Calculated properties

transition-state theory on ωB97M-V//r2SCAN+rVV10 with a CCSD(T) cluster correction run on Si(100)-(2×1), with one H on each dimer atom, reaction Si-H* + SiHCl3 → Si-SiHCl2* + HCl (ligand exchange on a hydrogen-ended surface), 1.18 nm² cell (remark: not checked against measurements) finished: log10 of the surface reaction rate constant in s⁻¹, starting from the adsorbed state, at 300 °C = -5.8, log10 of the surface reaction rate constant in s⁻¹, starting from the adsorbed state, at 400 °C = -3.0
transition-state theory on r2SCAN+rVV10 run on amorphous SiO2 with 4.1 F per nm², etch step (*O)2SiF2 + Cl(g) → (*O)SiClF2 + *O• (Cl• breaking the Si-O back bond, from the Si side; once the site has reacted with 1 HF), at a site where one Si atom starts bonded to F at 1.56, F at 1.57, O at 1.60, O at 1.60 Å, 1.45 nm² cell (remark: this method missed its lab check on barriers; one patch of a glass that a learned potential made; one site of one small amorphous model; semilocal DFT tends to lower or remove radicals' barriers; the surface is metastable, as it has a lower form) finished: log10 of the surface reaction rate constant in s⁻¹ at 25 °C, from the adsorbed state = -8.3, log10 of the surface reaction rate constant in s⁻¹ at 250 °C, from the adsorbed state = 0.4, log10 of the surface reaction rate constant in s⁻¹ at 600 °C, from the adsorbed state = 5.0